1. elementary step CH<sub>2</sub>CO* → CH<sub>2</sub>C* + O* on the Si-terminated (011) surface of IrSi (axes b < a < c): harmonic transition-state theory on optB88-vdW//rev-vdW-DF2 (remark: the same calculation in rev-vdW-DF2 missed its lab check on barriers) log10 of the forward rate constant in s⁻¹ (200 °C) -2.1, log10 of the forward rate constant in s⁻¹ (300 °C) 0.6, log10 of the forward rate constant in s⁻¹ (400 °C) 2.5, log10 of the backward rate constant in s⁻¹ (300 °C, per site at unit coverages) 6.3, log10 of the reaction probability per collision from the gas (300 °C) -1.6
2. c-Si, niobium at a substitutional site (Nb<sub>Si</sub>), spin-polarized, total moment 0 μB at charge state +1 and 1 μB at charge state 0: HSE06 (remark: other motions may carry the capture; one vibration describes it poorly; such barriers missed their lab check, and real ones can be far lower) Marcus capture barrier (electron capture at charge +1) 0.13 eV
3. wurtzite AlN with Sr on 25% of the cation sites and Hf on 25% of the cation sites, stress-free, one quasi-random Al24Sr12Hf12N48 cell: PBEsol (remark: the same calculation in r2SCAN+rVV10 missed its lab check) optical permittivity perpendicular to c 6.00, optical permittivity along c 6.14
4. the gas-phase ion-pair formation e⁻ + Nb(OEt)3 → Nb(OEt)2⁺ + OEt⁻ + e⁻: B2GP-PLYP-D3(BJ)//ωB97X-D3(BJ) (remark: not checked against measurements) thermochemical threshold energy at 0 K 9.09 eV